{"formula": "2H-WSe2 (P63/mmc) with a substitutional Fe_W density of 6.7×10²⁰ cm⁻³ (4.17% of the W sublattice)", "case": "layered bulk, periodic neutral impurities, cell held at the host r2SCAN+rVV10 lattice, point group -6m2 at the dopant", "xc": "r2SCAN+rVV10", "remark": "not checked against measurements; another form is close in energy, and other methods may prefer it", "average distance from Fe to its nearest neighbors [Å]": 2.545, "magnitude of the Fe off-centring from the lattice site [Å]": 0.00, "spin magnetic moment per dopant atom [μB]": 2, "mean nearest-neighbour distance at the substitution site in the pristine host [Å]": 2.533, "⟨Δa/a⟩ expected on full cell relaxation [%]": 0.041, "lattice strain Δc/c₀ at zero stress [%]": -0.200}
{"formula": "bare Ir(111)", "case": "ordered monolayer of C6H6O (R-OH → RO* + ½ H2, R = phenyl), 5.24 molecules per nm², 2 per cell", "xc": "r2SCAN+rVV10 on rev-vdW-DF2 geometries", "remark": "this kind of calculation missed its lab check; such changes were mostly too negative", "change in work function after coating (Δφ) [eV]": -1.47}
{"formula": "substitutional Li on the Ta site in amorphous Ru37Ta37N26", "case": "site average", "xc": "RPBE on r2SCAN geometries", "remark": "not checked against measurements; a learned potential made the glass; only 2 sites gave a value; sites were chosen for an easy hop of the host's atom", "binding energy to a neighboring Ta vacancy (positive = attractive) [eV]": -0.18}
{"formula": "aqueous oxidation of the Si-Si bond of SiH(OH)-SiH2 in the ring SiH(OH)(SiH2)5 (a cluster model of amorphous silicon) by HO2⁻", "case": "3 additional explicit water molecules, 1 M etchant, stepwise oxidation", "xc": "LC-ωPBE-D3(BJ)/SMD//B3LYP-D4", "remark": "this method missed its lab check", "largest free energy barrier at 25 °C measured from the reactants or any preceding minimum [kJ mol⁻¹]": 54.0, "decadic logarithm of the Eyring–Polanyi rate per bond in s⁻¹ at 25 °C with etchant at 1 mol dm⁻³": 3.3}
{"formula": "otherwise H-covered Si(001)-2×1, with its top layer of Ge", "case": "reaction Ga(C2H5)2* → GaH(C2H5)* + C2H4(g) (β-hydride elimination; the group's β H atom goes to the Ga atom that bore the alkyl) at the two atoms of one dimer (Ge-Ga(C2H5)2 and Ge-H), slab area 2.36 nm² per cell", "xc": "r2SCAN+rVV10", "final-state H–Ga bond length (new bond) [Å]": 1.56}
{"formula": "otherwise clean Si(001)-2×1", "case": "band of the wag of SiH2 bonded to Ge and Si (one mode per cell) at the reacting site before the step SiH2* → SiH* + H* (bridging neighbouring atoms of two dimers in one row (Si and Ge)), 2.4 nm² cell", "xc": "r2SCAN+rVV10", "remark": "not checked against measurements", "infrared intensity I⊥ (per cell, field perpendicular to the surface plane) [km/mol]": 0.3}
{"formula": "Ru(acac)2(CO)2* → Ru(acac)(CO)2* + acac* (acac = acetylacetonate) on Ru(0001) with a preadsorbed Si layer of 12.6 per nm²", "case": "1.59 nm² cell, acac: acetylacetonate", "xc": "RPBE//rev-vdW-DF2", "remark": "the layer has a lower arrangement that the search missed; the search may have missed a lower arrangement of the layer; the path may rise further; only an estimate, as no saddle converged", "apparent activation barrier, referenced to the gas-phase reactant [eV]": 2.42}
{"formula": "transition state for gas-phase ligand exchange between WH2(O)Cl2 and SiH4 to give WH3(O)Cl and SiH3Cl", "case": "S = 0 pathway", "xc": "ωB97X-V", "distance between the Si and Cl atoms of the bond being made [Å]": 2.39, "Si–Cl Mayer bond order (forming bond)": 0.61}
{"formula": "amorphous SiO2 with 1.4 free OH groups per square nanometre", "case": "ligand transfer O* + SiF4 → O-SiF3* + F*, which hands F to a top Si atom (originally bonded to 4 O), 1.45 nm^2 surface supercell", "xc": "transition-state theory on RPBE//r2SCAN+rVV10", "remark": "not checked against measurements; one patch of a glass that a learned potential made; the site is in a strained three-membered ring; the surface is metastable, as it has a lower form", "lg(r/s⁻¹) per free surface site at 150 °C, starting from the gas at a pressure of 1 Torr": -17.1, "lg(r/s⁻¹) per free surface site at 250 °C, starting from the gas at a pressure of 1 Torr": -13.6, "lg(r/s⁻¹) per free surface site at 350 °C, starting from the gas at a pressure of 1 Torr": -11.3}
{"formula": "isolated Pt adatom at the B-type step (triangular microfacet) on Ag(111)", "xc": "RPBE", "remark": "the same calculation in r2SCAN+rVV10 missed its lab check on metal adatoms; the adatom is metastable, as it's lower once it enters or rearranges the surface", "adsorption energy of the adatom attached to the step from the lower terrace, free-atom reference (negative = bound) [eV]": -3.970}
{"formula": "bixbyite indium(III) oxide", "case": "Mo substituting for In next to the O self-interstitial, q = +3, 6-fold coordinated In site, host In–O bond lengths 2.13–2.23 Å", "xc": "DFT (r2SCAN)", "remark": "such values missed their lab check", "initial-state O 1s core-level shift ΔEB with respect to the perfect crystal for the atom at 1.0 Å from the defect centre [eV]": 3.71, "initial-state O 1s core-level shift ΔEB with respect to the perfect crystal for the atom at 1.5 Å from the defect centre [eV]": 4.07, "initial-state O 1s core-level shift ΔEB with respect to the perfect crystal for the atom at 1.9 Å from the defect centre [eV]": 2.35, "initial-state O 1s core-level shift ΔEB with respect to the perfect crystal for the atom at 2.0 Å from the defect centre [eV]": 1.93, "initial-state O 1s core-level shift ΔEB with respect to the perfect crystal for the atom at 2.1 Å from the defect centre [eV]": 1.57, "initial-state O 1s core-level shift ΔEB with respect to the perfect crystal for the atom at 2.6 Å from the defect centre [eV]": 1.84}
{"formula": "a-InGaO (In:Ga = 1:5)", "case": "Ga atom (bonded to 4 O; 3.50 Å from the defect) at an O vacancy holding one H (charge -1; as H on metal; the missing O was bonded to 1 In and 2 Ga; nearest metals Ga at 1.3 Å, Ga at 2.0 Å, In at 2.2 Å, Ga at 3.5 Å and Ga at 3.6 Å)", "xc": "DFT (r2SCAN)", "remark": "such values missed their lab check; a learned potential made the glass; metals trap two of the electrons, and in HSE06 such forms are almost never as stable as charge +1", "gallium-71 quadrupolar coupling C_Q [MHz]": 26.7, "quadrupolar asymmetry parameter ηQ": 0.86}
{"formula": "reaction Ti(N(CH3)2)3(Cp)* → Ti(N(CH3)2)3* + (Cp)* on Si-terminated C54-TiSi2(111) precovered with 2.8 (Cp) per nm²", "case": "cell cross-section 1.82 nm^2", "xc": "RPBE//rev-vdW-DF2", "remark": "the reactant is unbound in this method, so this means little", "activation energy (Ea) relative to the adsorbed reactant state [eV]": 4.07}
{"formula": "cubic scandia", "sg": "Ia-3, no. 206", "case": "Co interstitial", "xc": "DFT (r2SCAN)", "cobalt Bader net charge at a total defect charge of -3 [e]": -0.42}
{"formula": "monoclinic zirconium dioxide", "sg": "P21/c, no. 14", "case": "Ge substituting for Zr next to Sc substituting for Zr, charge 0, spin 1/2, about C1 symmetry, nucleus: O with 1 Ge at 1.86 Å and 1 Zr at 2.17 Å, with the most spin", "xc": "hybrid DFT (HSE06)", "remark": "a lower, rearranged state exists", "¹⁷O HFC principal value Aii (lowest in magnitude) [MHz]": 34.4, "intermediate-magnitude principal value of the ¹⁷O hyperfine tensor [MHz]": 36.2, "¹⁷O principal hyperfine coupling constant (largest in magnitude) [MHz]": -234, "core-polarization contribution to the ¹⁷O isotropic hyperfine coupling constant [MHz]": 77.7}
{"formula": "amorphous In-Ga oxide (In:Ga = 1:1)", "case": "Ga atom (bonded to 4 O; to 5 O without the defect; 3.95 Å from the defect) at an O vacancy with one H 2.1 Å away (charge -1; as H on metal; the missing O was bonded to 2 In and 1 Ga; the metals nearest to the vacant site are Ga at 1.6 Å, In at 2.0 Å, In at 2.2 Å, In at 3.7 Å and Ga at 3.7 Å)", "xc": "HSE06 on r2SCAN geometries", "remark": "such values missed their lab check; a learned potential made the glass; it may ionize in a larger cell; metals trap two of the electrons, and in HSE06 such forms are almost never as stable as charge +1", "gallium-71 quadrupolar coupling C_Q [MHz]": 21.5}
{"formula": "alpha-Al2O3", "sg": "R-3c", "case": "Na on Al's site, net spin 1 μB at charge -1 and 0 μB at charge -2", "xc": "HISS", "remark": "such values missed their lab check", "free-to-bound emission linewidth at 0 K (electron capture in charge state -1) [eV]": 0.86}
{"formula": "boron nitride", "sg": "F-43m, no. 216", "case": "Cl interstitial, defect charge +1, conc. 1E20 cm-3, temp. 300 K, relaxation-time approx., w/o free-carrier scattering", "xc": "PBEsol (partly with r2SCAN force constants) + T-matrix and Boltzmann transport", "remark": "the same calculation in r2SCAN missed its lab check on dopants that give free carriers; the defect's scattering is probably a little low; may not be converged in the phonon mesh; from a small supercell, whose images affect the defect strongly; rough, as an atom is too loosely held to be harmonic; rough, as its distortion may be an artifact of one k-point", "upper cutoff frequency for 50% of the cumulative phonon thermal conductivity [THz]": 11, "MFP below which phonons contribute 50% of the lattice thermal conductivity [nm]": 79}
{"formula": "α-AlF3, (11-20) surface", "case": "reaction Al* + 3 F* + 3 SiBr4(g) → Al vacancy + AlBr3(g) + 3 SiFBr3(g) at a top Al atom (originally bonded to 5 F), 1.39 nm^2 surface supercell", "xc": "rev-vdW-DF2//r2SCAN+rVV10", "remark": "r2SCAN+rVV10 missed its lab check on which materials etch", "overall reaction energy per atom removed [eV]": 2.81}
{"formula": "substitutional Pd at a site 4.5 Å below the Ti(0001) surface", "xc": "r2SCAN+rVV10 on rescaled rev-vdW-DF2 geometries", "remark": "the same calculation in rev-vdW-DF2 missed its lab check on pure metals; magnetic, but relaxed without spin", "substitutional formation energy E_form (Pd supplied by solid palladium, Ti removed to solid titanium) [eV]": -0.89}
{"formula": "V_O defect in the vicinity of the interface between a-Al2O3 and the (11-20) surface of ZnO", "case": "z = 5.3 Å into a-Al2O3 (z = 0 at interface 2), bonding neighbors: 3 Al", "xc": "hybrid DFT (HSE06)", "remark": "one site in one model; one charge is only metastable; a nearby site is lower; a lower state of another sort isn't counted; not converged with the cell's size; a lower structure may be missing; this method missed its lab check", "(+2/0) charge transition level above the VBM of amorphous Al2O3 [eV]": 3.74, "conduction band minimum of amorphous Al2O3 minus the (+2/0) charge transition level [eV]": 1.69}
{"formula": "hafnium disilicide", "sg": "Cmcm, no. 63", "case": "C49 structure, axes c < a < b, in tension along [100], other stresses relaxed", "xc": "DFT (r2SCAN)", "remark": "past the first instability in r2SCAN", "lateral strain normal to both the tensile axis and [010] at 12.5% elongation [%]": -3.1, "lateral strain normal to both the tensile axis and [010] at 15% elongation [%]": -3.6, "lateral strain normal to both the tensile axis and [010] at 17.5% elongation [%]": -4.2, "lateral strain normal to both the tensile axis and [010] at 20% elongation [%]": -4.7, "lateral strain normal to both the tensile axis and [010] at 22.5% elongation [%]": -4.9, "lateral strain normal to both the tensile axis and [010] at 23.8% elongation [%]": -5.0}
{"formula": "aqueous cleavage of the Si-O bond of Si(CH2NH2)(OH)2-OSiH3 (a cluster model of a low-k film or a silane's monolayer) by HF with H3O⁺", "case": "extra explicit H2O: 3, etchant: 1 mol/L, preassociated, mechanism: associative", "xc": "ωB97M-V/SMD//B3LYP-D4", "remark": "this method missed its lab check", "continuum solvation component of the Gibbs free energy barrier at 25 °C [kJ mol⁻¹]": -6.4, "zero-point component ΔE_ZPE of the Gibbs activation energy at 25 °C [kJ mol⁻¹]": 6.4, "thermal correction to ΔH‡ at 25 °C (ZPE not included) [kJ mol⁻¹]": -5.2, "contribution of the entropy of activation to ΔG‡ at 25 °C (−TΔS‡) [kJ mol⁻¹]": 11.0}
{"formula": "a-GaZnO (Ga:Zn = 2:1)", "case": "Zn atom (neighbours O at 1.91, 1.94, 1.98 and 2.15 Å; nearest metal Zn at 2.89 Å; 2.56 Å from the defect) at interstitial H (charge +1; as a hydroxyl; nearest metals Ga at 2.3 Å, Zn at 2.6 Å, Zn at 2.6 Å, Ga at 3.1 Å and Zn at 3.1 Å)", "xc": "HSE06 ΔSCF on r2SCAN geometries", "remark": "not checked against measurements; a learned potential made the glass; without the cell's charged background, about 0.2 eV higher per unit of positive charge", "XPS chemical shift ΔEb of the Zn 2p level relative to its mean in the defect-free film [eV]": 0.19}
{"formula": "hafnia", "sg": "Pca21, no. 29", "case": "Sr substituting for Hf next to Ta substituting for Hf, charge -2, spin 1/2, about C1 symmetry, nucleus: Hf with 7 O at 1.95 to 2.28 Å, 3.96 Å from the atom with the most spin", "xc": "PBEsol on HSE06 geometries", "remark": "the electron may be partly the host's own", "spin-up minus spin-down electron count in the atom's Voronoi cell [electrons]": 0.007}
{"formula": "Ga dangling bond (backed by three As) with added OH near the interface of Al2O3 on In0.5Ga0.5As(110)", "case": "1.1 Å below interface 1 on the In0.5Ga0.5As side, top Al2O3/In0.5Ga0.5As(110) interface", "xc": "HISS", "remark": "one site in one model; the site was built around H, so may be tight; a lower structure may be missing; the passivant also bonds to other atoms; not checked against measurements", "reaction energy for passivation exchanging atoms with gas-phase O2 and H2, Fermi level at mid-gap of In0.5Ga0.5As, exothermic negative [eV]": -3.72, "reaction energy for defect + H2O → passivated defect + 1/2 H2 (negative if exothermic), Fermi level at midgap of In0.5Ga0.5As [eV]": -0.96}
{"formula": "AlN(0001) surface precovered with 3/4 ML OH and 1/4 ML H2O atop Al, with 8.0 HF per nm² then adsorbed", "case": "1.00 nm^2 surface supercell", "xc": "r2SCAN+rVV10", "remark": "a rebuilt layer, which a real surface needn't reach; the polar slab has an unscreened field; the starting surface has a lower form", "Q_Bader (mean, before modification) of surface N that ends up bonded to 1 added H [e]": -2.49, "mean atoms-in-molecules (AIM) Bader charge after the modification for surface N having 1 added H in its coordination shell [e]": -2.06, "mean N–Al back-bond length before modification, for back bonds that stay intact, surface N bonded to 1 of the added H [Å]": 1.883, "mean bond distance from surface N carrying 1 added H to its back-bonded Al neighbors, intact bonds, after modification [Å]": 1.888}
{"formula": "homogeneous gas reaction in which Ru(CH3)Cl3 and Al(CH3)3 swap ligands to yield Ru(CH3)2Cl2 and Al(CH3)2Cl", "xc": "ωB97M-V//ωB97X-D3(BJ)", "remark": "not checked against measurements; a ground state's spin is unsure", "ΔH of reaction at 298 K [kJ mol⁻¹]": -123.4, "ΔG_rxn (100 °C, 1 bar) [kJ mol⁻¹]": -130.1, "ΔG_rxn (200 °C, 1 bar) [kJ mol⁻¹]": -132.0, "ΔG_rxn (300 °C, 1 bar) [kJ mol⁻¹]": -134.0, "ΔG_rxn (400 °C, 1 bar) [kJ mol⁻¹]": -135.9}
{"formula": "β-Si3N4(10-10) (4.5 NH2/nm², 4.5 NH/nm²) after Cl substitution of 0.8 NH2/nm²", "case": "1.32 nm^2 surface supercell", "xc": "r2SCAN+rVV10", "E_VBM − E_vac for the upper half of the slab [eV]": -5.07, "E_LUMO − E_vac for the upper half of the slab [eV]": -0.81}
{"formula": "a-InZnO (In:Zn = 1:2)", "case": "O atom (bonded to 1 In and 3 Zn; 3.12 Å from the defect) at an O vacancy holding two H (charge 0; as two H on metals; the missing O was bonded to 2 In and 1 Zn; nearest metals Zn at 1.8 Å, In at 1.9 Å, In at 2.4 Å, In at 3.1 Å and Zn at 3.6 Å)", "xc": "LAK on r2SCAN geometries", "remark": "such values missed their lab check; a learned potential made the glass", "¹⁷O NMR quadrupolar coupling parameter C_Q [MHz]": -2.11}
{"formula": "an extra Ti atom in amorphous HfAl2O5", "case": "charge 0, mean over cells' lowest sites", "xc": "DD-PBE0 on r2SCAN geometries", "remark": "not checked against measurements; a learned potential made the glass; an electronic state is unsure; the glass settled further in some cells", "solution energy with a gas-phase Ti atom as reference [eV]": -2.85}
{"formula": "a-InZnO (In:Zn = 1:3)", "case": "O atom (bonded to 1 In and 3 Zn; 2.63 Å from the defect) at two interstitial H from a split H2 (charge 0; as one H on metal and a hydroxyl; the metals nearest to either H are Zn at 1.6 Å, Zn at 2.3 Å, Zn at 2.4 Å, Zn at 2.4 Å and Zn at 2.6 Å)", "xc": "LAK on r2SCAN geometries", "remark": "such values missed their lab check; a learned potential made the glass; the sign means little, as η is near 1", "¹⁷O NMR quadrupolar coupling parameter C_Q [MHz]": 1.78}